{"compound": "C40 NbSi2", "space_group": "P6222", "system": "Si migration by the vacancy mechanism, path: the easiest", "method": "r2SCAN on a learned potential's paths", "migration energy barrier [eV]": 0.46}
{"compound": "monoclinic zinc molybdenum oxide", "system": "zinc vacancy diffusion, ion charge: 2, path: the easiest", "method": "HSE06 on a learned potential's paths", "migration energy barrier [eV]": 1.14}
{"compound": "V6Ga5", "space_group": "P63/mmc", "system": "V migration by the vacancy mechanism, path: the easiest", "method": "r2SCAN on a learned potential's paths", "migration energy barrier [eV]": 1.25}
{"compound": "AgV4O10", "space_group": "P1", "system": "Ag_i diffusion, ion charge: 1, path: the easiest", "method": "r2SCAN+U on a learned potential's paths", "migration energy barrier [eV]": 0.39}
{"compound": "wurtzite beryllium monoxide", "system": "Ti_i diffusion, doubly positive, unpaired electrons: 2", "method": "RPA+ on HSE06's orbitals", "remark": "this method missed its lab check", "diffusion barrier in the (0 0 1) plane [eV]": 1.06}
{"compound": "N-diniobium pentoxide", "system": "oxygen vacancy diffusion, ion charge: -2, path: the easiest", "method": "r2SCAN on a learned potential's paths", "migration energy barrier [eV]": 0.59}
{"compound": "monoclinic zirconium(IV) oxide", "system": "Si_i diffusion, net charge +4", "method": "RPA+ on r2SCAN's orbitals", "remark": "this method missed its lab check", "diffusion barrier in the (1 0 0) plane [eV]": 2.38}
{"compound": "garnet Y3Al5O12", "space_group": "Ia-3d", "system": "S_i diffusion, doubly negative", "method": "r2SCAN", "remark": "r2SCAN's barrier changed by +0.52 eV from the smaller supercell to the larger, so it may not be converged in the cell's size; In r2SCAN a form with the displaced host atom further from the guest, or the host further rearranged, lies up to 0.4 eV below the lowest compact form", "E_mig along [1 -1 -1] [eV]": 2.21, "activation barrier for 3D migration (upper bound) [eV]": 2.36}
{"compound": "zincblende gallium monophosphide", "system": "W_i diffusion, net charge 0", "method": "r2SCAN", "remark": "If the spin changes on the way, to 2 unpaired electrons, the barrier in r2SCAN in the smaller cell could be as low as 2.00 eV; If the spin changes on the way, to 4 unpaired electrons, the barrier in r2SCAN could be as low as 1.76 eV; If the spin changes on the way, to 4 unpaired electrons, the barrier in HSE06 could be as low as 1.84 eV", "migration barrier in all three dimensions [eV]": 2.24}
{"compound": "SiC", "system": "B migration by the interstitial mechanism, 4H, charge +3", "method": "RPA+ on r2SCAN's orbitals", "remark": "this method missed its lab check", "diffusion barrier in the (0 0 1) plane [eV]": 1.43}
{"compound": "ordered zincblende In0.5Ga0.5As", "space_group": "P-4m2", "system": "Al_i diffusion, triply positive", "method": "HSE06", "migration energy in the (0 0 1) plane [eV]": 1.21}
{"compound": "Sc2O3", "space_group": "Ia-3", "system": "Ru migration by the interstitial mechanism, bixbyite, charge +1, unpaired electrons: 1", "method": "HSE06", "energy barrier for three-dimensional migration [eV]": 2.03}
{"compound": "θ-aluminum(III) oxide", "system": "Cl_i diffusion, singly negative", "method": "HSE06", "remark": "this method missed its lab check", "migration energy Em parallel to [0 1 0] [eV]": 0.46}
{"compound": "rocksalt titanium(IV) carbide", "space_group": "Fm-3m", "system": "V_Ti-mediated In_Ti diffusion", "method": "r2SCAN", "remark": "The search reached its limit of time before it had tried every likely hop, so a lower path is likelier than usual; The C atoms round a vacancy of Ti can bond to each other in many ways, of which a search meets only some", "energy barrier for three-dimensional migration [eV]": 5.81, "maximum E_saddle among steps that move the dopant [eV]": 5.63}
{"compound": "rutile germanium(IV) oxide", "system": "H_i diffusion, singly positive", "method": "CCSD(T) embedded in RPA+", "remark": "this method missed its lab check", "migration energy Em parallel to [0 0 1] [eV]": 0.78}
{"compound": "ordered ferroelectric Hf0.5Zr0.5O2", "space_group": "Pc", "system": "Ge_i diffusion, net charge +4", "method": "r2SCAN", "E_mig along [1 0 0] [eV]": 2.21, "upper-bound migration barrier for 2D percolation within the (0 1 0) plane [eV]": 2.84, "activation barrier for 3D migration (upper bound) [eV]": 3.71}
{"compound": "zincblende zinc monosulfide", "system": "O_i diffusion, doubly negative", "method": "CCSD(T) embedded in RPA+", "remark": "this method missed its lab check", "migration barrier in all three dimensions [eV]": 1.67}
{"compound": "InP", "space_group": "F-43m", "system": "As migration by the interstitial mechanism, zinc-blende, charge +1", "method": "HSE06", "remark": "The lowest form's or the saddle's largest moves, in the smaller cell and then in HSE06, add up to over 0.8 Å, so HSE06's value is less sure", "energy barrier for three-dimensional migration [eV]": 0.71}
{"compound": "Mg5TeSe4", "space_group": "I-4m2", "system": "Mg migration by the vacancy mechanism, charge: 2, path: the easiest", "method": "r2SCAN+rVV10 on a learned potential's paths", "migration energy barrier [eV]": 0.42}
{"compound": "zincblende boron monoarsenide", "space_group": "F-43m", "system": "K_i diffusion, singly positive", "method": "HSE06", "energy barrier for three-dimensional migration [eV]": 1.36}
{"compound": "rhombohedral LaGaO3", "space_group": "R-3c", "system": "La migration by the interstitial mechanism, charge: 3, path: the easiest", "method": "r2SCAN on a learned potential's paths", "migration energy barrier [eV]": 0.45}
{"compound": "rutile titanium(IV) oxide", "system": "oxygen vacancy diffusion, doubly positive", "method": "HSE06", "remark": "not checked against measurements", "migration energy for a single jump over the second-shortest distance (2.78 Å) [eV]": 1.27}
{"compound": "zincblende boron nitride", "system": "Sn_i diffusion, doubly positive", "method": "HSE06", "remark": "this method missed its lab check", "migration barrier in all three dimensions [eV]": 7.04}
{"compound": "NaH", "system": "Na migration by the vacancy mechanism, rock-salt, charge -1", "method": "CCSD(T) embedded in RPA+", "1NN hop barrier (d = 3.39 Å) [eV]": 0.46}
{"compound": "bixbyite diindium trioxide", "system": "La_i diffusion, triply positive", "method": "RPA+ on r2SCAN's orbitals", "remark": "this method missed its lab check", "migration barrier in all three dimensions [eV]": 2.35}
{"compound": "wurtzite gallium mononitride", "space_group": "P63mc", "system": "O_i diffusion, net charge 0", "method": "r2SCAN", "migration energy in the (0 0 1) plane [eV]": 1.80, "activation barrier for 3D migration (upper bound) [eV]": 1.83}
{"compound": "bcc columbium", "space_group": "Im-3m", "system": "V_Nb-mediated Mg_Nb diffusion", "method": "r2SCAN", "energy barrier for three-dimensional migration [eV]": 0.56, "maximum E_saddle among steps that move the dopant [eV]": 0.27, "activation energy for diffusion [eV]": 3.03, "monovacancy formation energy [eV]": 2.82, "impurity-vacancy binding energy (positive for attraction) [eV]": 0.35}
{"compound": "rutile tin(IV) oxide", "system": "Cl_i diffusion, singly negative", "method": "HSE06", "remark": "this method missed its lab check", "migration energy Em parallel to [0 0 1] [eV]": 0.16}
{"compound": "rocksalt potassium hydride", "system": "hydrogen vacancy diffusion, singly positive", "method": "RPA+ on r2SCAN's orbitals", "1NN hop barrier (d = 4.00 Å) [eV]": 0.46}
{"compound": "wurtzite aluminium nitride", "space_group": "P63mc", "system": "V_Al-mediated Fe_Al diffusion, triply negative, unpaired electrons: 5", "method": "r2SCAN", "migration energy in the (0 0 1) plane [eV]": 2.26, "maximum E_saddle among steps that move the dopant [eV]": 1.39, "activation barrier for 3D migration (upper bound) [eV]": 2.59}
{"compound": "cuprite red copper oxide", "space_group": "Pn-3m", "system": "P_i diffusion, singly positive", "method": "HSE06", "remark": "At the highest saddle the closed shell isn't the lowest electronic state", "energy barrier for three-dimensional migration [eV]": 1.25}
{"compound": "zincblende zinc monoselenide", "space_group": "F-43m", "system": "V_Zn-mediated Sn_Zn diffusion, net charge 0", "method": "HSE06", "energy barrier for three-dimensional migration [eV]": 1.33, "maximum E_saddle among steps that move the dopant [eV]": 1.33}